First-principles data

formula	space group	case	theory	remark	result
chromium arsenate	I4̄, no. 82	-	HSE03	-	net magnetization 0.5 μ_B/atom
niobium pentoxide	I4/mmm, no. 139	-	DFT-PBEsol	doubtful	reciprocal of the direction-averaged inverse hole effective mass 1.416 m0
Cd₂Li	P6/mmm, no. 191	-	PET-OMat-S (machine-learned potential)	-	single-crystal elastic constant C44 4.59 GPa; ν_VRH 0.353; polycrystalline longitudinal sound velocity 2.961 km s⁻¹; shear sound speed (polycrystalline) 1.410 km s⁻¹; Debye characteristic temperature from elastic data 170.5 K
BiIr₂NbS₈	Pmn2₁, no. 31	(001) in-plane biaxial strain of +2%	PBE0	doubtful: the step to a band edge, which was taken from another method's bands, may not hold here	theoretical E_gap 1.2 eV